Calculated properties

[DFT-PBE] Be2GeO6Ti [R3, No. 146]: static k value = 17.2
[DFT-PBE] AlInN5Sc3 [R3m, No. 160]: static k value = 43.2
[DFT-PBEsol] N2OSi2 [Cmc21, No. 36], +2% uniaxial strain along [001]: static k value = 6.3; vs measured: unstrained N2OSi2 (orthorhombic, Cmc21): static permittivity = 6.1 (ceramic, sintered with Li2O additive)
[DFT-PBEsol] pyrite-type CdSe2 [Pa-3, No. 205] (remark: doubtful): static k value = 19.3